| compound | case | functional | remark | result |
|---|---|---|---|---|
| a-SiO₂ slab with 4.1 surface OH per nm² | reaction [C2H3O2]* + AlMe3 → Me* + [C2H3O2]AlMe2 (AlMe3 = trimethylaluminium) at a full inhibitor layer of acetic acid (bound by AcOH + OH* → C2H3O2* + H2O; 3.4 per nm²), cell footprint 1.45 nm² | ωB97M-V//r²SCAN+rVV10 | not checked against measurements; one patch of a glass that a learned potential made; the slab has a lower form | energy of the adsorbed products relative to the separated reactants -1.94 eV; net reaction energy with reactants and products at infinite separation -1.15 eV |
| CH₂NH₂(a) → CH₂(a) + NH₂(a) at the Al-terminated Al₃Ti(110) surface | - | harmonic transition-state theory on rev-vdW-DF2 | this method missed its lab check on barriers | base-10 logarithm of the forward reaction rate constant in s⁻¹ at 200 °C 1.7; base-10 logarithm of the forward reaction rate constant in s⁻¹ at 300 °C 3.8; base-10 logarithm of the forward reaction rate constant in s⁻¹ at 400 °C 5.3; lg(k_rev/s⁻¹) at 300 °C, site-normalised, unit coverages -4.2 |
| low-density a-InGaZnO₄ (ρ = 5.24 g/cm³) | O atom (bonded to 2 In and 2 Zn; to 2 In and 1 Zn without the defect; 2.37 Å from the defect) at interstitial H (charge -1; as H on metal; nearest metals In at 1.8 Å, In at 1.9 Å, Zn at 2.6 Å, Ga at 2.8 Å and In at 3.4 Å) | DFT (r2SCAN) | such values missed their lab check; a learned potential made the glass; usually not the lowest form at this charge; includes a lasting rearrangement of the glass | ¹⁷O C_Q -2.38 MHz; EFG asymmetry parameter η 0.86 |
| surface reaction cyclo[CCCH₂CHCHCCHCH](ads) → cyclo[CCCHCHCCHCHCH](ads) + H(ads) on Rh(111) | - | RPBE//rev-vdW-DF2 | - | forward activation barrier from the adsorbed reactant 0.75 eV |
| α-PbO2-type TiO2 with 1 V for Ti and 1 N for O in 8 formula units | lowest arrangement found, stress-free | HSE06 on r²SCAN+rVV10 geometries | the same calculation in r2SCAN+rVV10 missed its lab check; these methods wrongly put other TiO2 phases below rutile; the α-PbO2-type cell's phonons weren't tested | total-energy difference (this phase minus rutile) 9.7 meV per formula unit |
| a-Si₂N₂O | reaction Si-O + HBr → Si-Br + H-O of one molecule with one Si-O bond, representative scissile bond of 1.64 Å, attacked Si center bearing 1 O and 3 N, departing O 2-fold coordinated by Si with a bond angle of 126° | r²SCAN+rVV10 | barely checked against measurements; a learned potential made the glass; probably about 0.2 eV too low, to judge by coupled cluster on molecules; the highest of 2 saddles | E(TS) − E(free molecule) − E(empty glass) 3.18 eV; ΔE‡ relative to the molecule's lowest minimum beside the bond 2.93 eV |
| gaseous i-Si4H10 | name: isotetrasilane | PBE0-D3(BJ)//ωB97X-D3(BJ) | not checked against measurements | electron affinity (adiabatic) 0.16 eV; negative-ion vertical detachment energy 1.24 eV |
| the gas-phase reaction MoF5(NH2) → MoF5 + NH2 | - | ωB97M(2)//PBE0-D3(BJ) | not checked against measurements | ΔH_diss(298 K) of the bond 225.6 kJ mol⁻¹ |
| amorphous 2:3:1 indium-gallium-zinc oxide | O atom (bonded to 3 Ga at 1.84 to 1.89 Å), no defects, quench #1 | LAK on r²SCAN geometries | such values missed their lab check; a learned potential made the glass | ¹⁷O C_Q 5.04 MHz |
| aqueous GeF₃-SiH₃ + HF₂⁻ reaction (Ge–Si cleavage, SiGe cluster model) | plus 3 explicit H2O, etchant conc. 1 M, proceeding associatively | LC-ωPBE-D3(BJ)/SMD//B3LYP-D4 | this method missed its lab check; the change with temperature is unreliable; ωB97M-V's barriers for Ge and SiGe are far above those from measured etch rates | log10 k (Eyring, per bond, k in s⁻¹, 80 °C, 1 M etchant) -9.6 |
| Si(001)-2x1:Cl containing one C atom in the subsurface position right below the reaction site | reaction SiCl2(g) + Cl* → SiCl3* (insertion in a surface bond) at a surface Si atom, cell cross-section 2.36 nm² parallel to the surface | transition-state theory on HSE06-D3(BJ)//r²SCAN+rVV10 | not checked against measurements | log10 of the rate in s⁻¹ per unoccupied site for gas-phase reactant at 1 Torr crossing the barrier at 400 °C 1.4; log10 of the rate in s⁻¹ per unoccupied site for gas-phase reactant at 1 Torr crossing the barrier at 600 °C 1.4; log10 of the rate in s⁻¹ per unoccupied site for gas-phase reactant at 1 Torr crossing the barrier at 800 °C 1.4; log10 of the rate in s⁻¹ per unoccupied site for gas-phase reactant at 1 Torr crossing the barrier at 1000 °C 1.5; log10 of the surface reaction rate constant in s⁻¹, starting from the adsorbed state, at 400 °C 9.5; log10 of the surface reaction rate constant in s⁻¹, starting from the adsorbed state, at 600 °C 9.9 |
| Mg-Zr co-doped wurtzite AlN with 8.33% Mg and 8.33% Zr on the cation sites | cell relaxed to zero stress, single Al₄₀Mg₄Zr₄N₄₈ SQS, lowest-energy polarization inversion path found with no imposed uniformity, 48 f.u. | HSE06 on r²SCAN+rVV10 geometries | - | calculated band gap (at the transition state) 3.35 eV |